Calculated properties

r2SCAN run on KLaO₂ (R3̄m) finished: optical permittivity ε_opt = 3.47, lowest optical phonon frequency at Γ = 90 cm-1, highest Γ-point phonon frequency including LO–TO splitting = 490 cm-1, lowest polar transverse optical phonon frequency ωTO = 174 cm-1, Δn(0) = 1.58
HSE06 run on BCuLi₂N₂ (P4₂/mnm) finished: optical permittivity ε_opt = 4.84, lowest optical phonon frequency at Γ = 120 cm-1, highest Γ-point phonon frequency including LO–TO splitting = 1830 cm-1